uncovered (0001) face of ruthenium, C atom (in C4H10AlO; bonded to 3 H and C; one of 2 alike) of reacted AlMe2(OiPr) (split into C4H10AlO (on Ru) and CH3 (on Ru)), coverage 0.99 per nm²; r2SCAN on r2SCAN+rVV10 geometries (remark: other products may be lower); C Bader charge (ground state) 0.05 e
gaseous MoOF2; ωB97X-D3(BJ); μ 0.19 D
hydroxylated m-HfO2(-111) slab with 2.3 singly coordinated and 2.3 bridge-bonded OH groups per nm² of surface, Cl atom (bonded to Cl, and to Hf of the surface) of intact adsorbed Cl2, coverage 0.76 per nm²; r2SCAN ΔSCF on r2SCAN+rVV10 geometries (remark: not checked against measurements; less sure, as electrons probably drifted into a level that the hole pulls down); Cl 2p3/2 XPS chemical shift referenced to the Cl-bonded Cl atom of gas-phase Cl2 -2.35 eV; ΔBE_final-state(Cl 2p3/2) relative to Cl bonded to Cl in Cl2(g) -2.22 eV
tetragonal (P42/nmc) Hf0.5Zr0.5O2 with Ti on 6.25% of the cation sites, clamped to the polar phase's (111) plane at 0% biaxial strain, in its own lowest orientation, one quasi-random Hf15Zr15Ti2O64 cell; LDA (remark: the same calculation in r2SCAN+rVV10 missed its lab check); energy referenced to the polar Pca21 film 33.7 meV per formula unit
tetragonal rutile O2Sn, scandium on the tin site, charge -1, no free-carrier scattering, 1e20 defects/cm³; HSE06 (partly with r2SCAN force constants) + T-matrix and Boltzmann transport (remark: the same calculation in r2SCAN missed its lab check on dopants that give free carriers); mean rate of pure mass-difference scattering of phonons by defects at 1.5 THz 0.28 ns⁻¹; mean rate of pure mass-difference scattering of phonons by defects at 2 THz 0.93 ns⁻¹; mean rate of pure mass-difference scattering of phonons by defects at 3 THz 5.5 ns⁻¹; mean rate of pure mass-difference scattering of phonons by defects at 4 THz 24 ns⁻¹; mean rate of pure mass-difference scattering of phonons by defects at 6 THz 50 ns⁻¹; mean rate of pure mass-difference scattering of phonons by defects at 8 THz 33 ns⁻¹
Si(100)-(2×1) with one Cl on each dimer atom and adsorbed CF4, coverage 0.85 per nm², intact; r2SCAN+rVV10; minimum nonbonded F(ads)···Cl(surf) distance 3.20 angstrom; largest C-F bond length change upon adsorption -0.001 angstrom
methylated amorphous SiO2 (a model of SiOCH), with 2.8 Si-CH3 and 1.4 OH per nm², tetrakis(dimethylamido)hafnium adsorbed on a full inhibitor layer of bis(dimethylamino)dimethylsilane (bound by SiMe2(NMe2)2 + H* → SiC4H12N* + C2H7N; 0.7 per nm²), 1.45 nm² cell; HSE06-D3(BJ)//r2SCAN+rVV10 (remark: not checked against measurements; one patch of a glass that a learned potential made; the slab may have a lower form); adsorption energy for molecular (undissociated) adsorption, negative if favorable -0.94 eV
1T-CS2Ta2 [P-3m1], r2SCAN structure; r2SCAN + SOC (remark: without dispersion, so weakly bound layers or chains may lie too far apart); (ρ₀λ)_a, constant mean free path 13.8 ×10⁻¹⁶ Ω m²; product of bulk resistivity and electron mean free path for current along c, with constant mean free path 488 ×10⁻¹⁶ Ω m²; ρ0λ from the directionally averaged conductivity in the constant-mean-free-path approximation 20.5 ×10⁻¹⁶ Ω m²
HfCl4 on suspended monolayer hexagonal BN, coverage 0.74 per nm², intact; r2SCAN+rVV10; E_def(surface) 0.01 eV; adsorbate contribution to the deformation energy 0.00 eV; interaction energy (E_int) of the distorted fragments, adsorbate and surface -0.42 eV; dispersion component of the adsorption energy from the nonlocal correlation functional -0.28 eV; adsorption ΔZPE 0.01 eV; highest harmonic wavenumber of the adsorbate 397 cm-1
short-circuited metal-insulator-metal stack (metal: Cu(111), insulator: wurtzite Al0.75Y0.25N(0001)), 8 cation planes thick, ordered alloy with zigzag chains of the rarer cation, fcc Cu strained to fit the film, abrupt single-domain model; PBEsol on r2SCAN+rVV10 geometries (remark: the same calculation in HSE06 missed its lab check); Φn (P pointing away from the interface) 1.19 eV; electron Schottky barrier height with polarization pointing toward the interface 1.27 eV; hole SBH at the interface on the tail side of the polarization vector 1.54 eV; depth of the valence-band maximum below the electrode Fermi level (P toward the interface) 1.46 eV
clean C54-TiSi2(001) surface, reaction [C4H9S]* + Ru(tmm)(CO)3 → [C4H9S]Ru(tmm)(CO)2* + CO (Ru(tmm)(CO)3 = tricarbonyl(trimethylenemethane)ruthenium) at a full inhibitor layer of butanethiol (bound by BuSH → C4H9S* + H*; 5.1 per nm²), 1.57 nm² cell; optB88-vdW//r2SCAN+rVV10 (remark: not checked against measurements; a structure isn't fully relaxed; from a constrained structure, not a true saddle; the slab has a lower form); TS energy relative to separated reactants 3.98 eV; Ea from the adsorbed state 4.54 eV
gas-phase dissociative electron attachment e⁻ + InMe2(NiPr2) → InMe(NiPr2)⁻ + CH3; PBE0-D3(BJ)//ωB97X-D3(BJ) (remark: not checked against measurements); thermodynamic threshold (T = 0 K) 1.11 eV